First-principles data

Crystal, Symmetry, Case, Theory, Volume [Å^3/atom]
In3AsS2, "C2/m, monoclinic", -, r²SCAN-L, 23
InGaY2N4, "R3m, rhombohedral", uniaxial strain ε = +2.4% along [11-20], DFT (r2SCAN), 16
BaMoN2, P4/nmm, -, hybrid DFT (HSE06), 16
Hf2TiInC, "P4/mmm, tetragonal", -, DFT (r2SCAN), 17